Computed values

Q: What does r²SCAN+rVV10 give for CuYP2Se6 (monolayer, CuInP2S6-type) (in a form with the mobile ion in the middle plane, moved towards the phosphorus, on the polar form's lattice) (remark: not checked against measurements)?
A: The energy relative to the polar form is 24.95 meV per 10-atom cell.

Q: What does DFT-LDA give for a CuInP2S6-type monolayer of CuBiP2S6 (in a form with no polar shift, on the polar form's lattice) (remark: not checked against measurements)?
A: The energy relative to the polar form is 198.11 meV per 10-atom cell.